Computed values

Crystal, System, Theory, Remark, Result
amorphous Al2O3 with 7.2 OH per nm² on which Ru(chd)(CO)3 has adsorbed as Ru(chd)(CO)2* with release of CO, "reaction Ru(chd)(CO)2* + H2 → Ru(chd)(CO)(H2)* + CO, A = 1.11 nm², P = 10 Pa", transition-state theory on optB88-vdW//r²SCAN+rVV10, not checked against measurements; one patch of a glass that a learned potential made; the ligand could probably leave far faster unaided; the slab has a lower form, "log10 k_fwd (k_fwd in s⁻¹, adsorbed reactant) at 250 °C -3.9"
monoclinic HfO2(-111) hydroxylated to 2.3 OH/nm² at terminal sites and 2.3 OH/nm² at bridging sites, "bis(cyclopentadienyl)ruthenium adsorbed, 1.31 nm² periodic slab model", transition-state theory on ωB97M-V//r²SCAN+rVV10, not checked against measurements; the reference surface relaxed to a lower form, Arrhenius activation energy for molecular desorption (250 °C) 0.80 eV; log10 of the rate coefficient for molecular desorption in s⁻¹ at 150 °C 6.8; log10 of the rate coefficient for molecular desorption in s⁻¹ at 250 °C 8.6; log10 of the rate coefficient for molecular desorption in s⁻¹ at 350 °C 9.9; log10 of the rate coefficient for molecular desorption in s⁻¹ at 450 °C 10.7
clean (110) surface of tungsten, "reaction Hf(NMe2)4 → C8H23HfN4* + H* (by C-H scission; Hf(NMe2)4 = tetrakis(dimethylamido)hafnium) at a full inhibitor layer of phenylphosphonic acid (bound by PhPO3H2 → PC6H6O3* + ½ H2; 2.0 per nm²), less one molecule per cell,, 1.48 nm² periodic slab model", r²SCAN+rVV10, -, transition-state C–H distance (reacting atoms) 1.49 Å; transition-state H–W distance (reacting atoms) 1.80 Å; transition-state C–W distance (reacting atoms) 2.39 Å
clean (0001) surface of ruthenium, "reaction HfCl4 → HfCl3* + Cl* at a full inhibitor layer of 1-octanethiol (bound by OctSH → C8H17S* + ½ H2; 5.7 per nm²), less one molecule per cell,, 1.57 nm² periodic slab model", r²SCAN+rVV10, the reference layer relaxed to a lower form, "qB(reacting Hf, TS) from Bader charge analysis 2.06 e; qB(reacting Cl, TS) from Bader charge analysis -0.55 e"
"H/O/TiN(111) with a full O layer on the next-layer N sites and an H:O ratio of 1:3, H sitting on O", "methoxo(methyl)bis(methylcyclopentadienyl)hafnium adsorbed, A = 1.62 nm², P = 10 Pa", transition-state theory on optB88-vdW//r²SCAN+rVV10, not checked against measurements, "log10(θ) at adsorption-desorption equilibrium for the intact molecule, 250 °C, reactions ignored -3.3"
clean (111) surface of copper, "reaction C8H20NSi* → CH2* + C7H18NSi* at a full inhibitor layer of butyl(dimethylamino)dimethylsilane (bound by SiMe2(nBu)(NMe2) → SiC8H20N* + ½ H2; 1.3 per nm²), 1.48 nm² periodic slab model", transition-state theory on optB88-vdW//r²SCAN+rVV10, r2SCAN+rVV10 missed its lab check on layers' densities and losses; an unconfirmed saddle; other bonds change too; the products may lie far above their lowest places; the saddle may be that of another motion; with estimated vibrations, base-10 logarithm of the reverse rate coefficient in s⁻¹ at 250 °C 9.5
methylated amorphous SiO2 with 2.8 × 10¹⁴ Si-CH3/cm² and 1.4 × 10¹⁴ OH/cm² (SiOCH model), "H2 adsorbed on a full inhibitor layer of (dimethylamino)dimethyl(octyl)silane (bound by SiMe2(nOct)(NMe2) + H* → SiC10H23* + C2H7N; 0.7 per nm²), 1.45 nm² periodic slab model", transition-state theory on rev-vdW-DF2//r²SCAN+rVV10, r2SCAN+rVV10 missed its lab check on layers' densities and losses; one patch of a glass that a learned potential made; the slab may have a lower form, log10 of the rate coefficient for molecular desorption in s⁻¹ at 250 °C 13.0; log10 of the rate coefficient for molecular desorption in s⁻¹ at 350 °C 13.0; log10 of the rate coefficient for molecular desorption in s⁻¹ at 450 °C 12.9
clean (110) surface of molybdenum, "reaction [CHO2]* + Mo(CO)6 → [CHO2]Mo(CO)5* + CO at a full inhibitor layer of HCOOH (bound by HCOOH → CHO2* + ½ H2; 7.2 per nm²), less one molecule per cell,, A = 1.54 nm², P = 10 Pa", transition-state theory on r²SCAN+rVV10, not checked against measurements; with estimated vibrations, "log10 of the net turnover frequency in s⁻¹ at 150 °C, neglecting competing reactions -10.9; log10 of the net turnover frequency in s⁻¹ at 250 °C, neglecting competing reactions -9.5; log10 of the net turnover frequency in s⁻¹ at 350 °C, neglecting competing reactions -8.5"
"amorphous Si3N4 with 4.3 NH2 and 4.3 NH per nm², carrying the product of CoCp(CO)2 → Co(C5H5)(CO)* + CO", "reaction Co(C5H5)(CO)* + H2 → Co(C5H5)(CO)(H2) (which leaves the surface, with the co-reactant's H-H bond parted), 1.16 nm² periodic slab model", r²SCAN+rVV10, a structure isn't fully relaxed; its electronic state is in doubt; one patch of a glass that a learned potential made; the precursor's own reaction is doubtful; the slab has a lower form, "qB(reacting N, TS) from Bader charge analysis -1.92 e; qB(reacting Co, TS) from Bader charge analysis 0.81 e"